Calculated properties

1. Al2C in P-3m1, (11-20) surface, 6.2 Å film: DFT-LDA (remark: doubtful: it includes the strain energy of another functional's geometry) γ_surf 2.0 J/m^2
2. intermetallic MoCr4 in I4/m, no. 87: r²SCAN density of states within about 0.2 eV of the Fermi energy 0.646 states/eV per atom